First-principles data

[HSE06] monoclinic Ba1 O6 Sr5 in #12: calculated least direct gap = 4.44 eV
[r2SCAN] tetragonal Ni5 Sc4 Ti1 in #123: formation energy = -0.44 eV/atom
[rev-vdW-DF2] tetragonal Bi1 Sr2 in #139: density = 5.53 g/cm³, energy above competing phases = 15 meV/atom, states at Fermi level = 0.31 per eV per atom; vs expt.: density 5.75 g/cm³ (La2Sb type, X-ray diffraction)
[diffusion Monte Carlo on cohesion (with LDA's fixed nodes, against r2SCAN)] rhombohedral Br1 Cs1 F6 in #148: correction by diffusion Monte Carlo to the cohesive energy = -0.20 eV per atom
[the RPA on the spins' coupling (on r2SCAN+U's orbitals)] trigonal Ba5 Cr5 O14 in #164: lead of parallel spins by the RPA = -90 meV per magnetic atom
[PBEsol] tetragonal Ir4 Mn1 in #87, (101) surface: surface energy = 3.19 J/m2
[r2SCAN] hexagonal Rb2 Se2 in #189: shear modulus = 7 GPa, Young's modulus = 19 GPa
[r2SCAN+U] monoclinic Fe1 O6 P2 in #15: largest atomic moment = 3.48 μB, magnetisation = 0.00 T, lead of parallel spins over the best other order = -1 meV per magnetic atom
[r2SCAN] orthorhombic As4 K7 Ta1 in #31: net magnetic moment = 0.00 μB/atom
[r2SCAN] tetragonal Ru3 Zn1 Zr8 in #89: volume = 20.2 Å³/atom
[HSE06] BaHgS2 in Pmc21: calculated band gap = 1.97 eV
[r2SCAN] monoclinic C2H7B7P2ICl in #14, (10-2) surface: ionization energy = 6.22 eV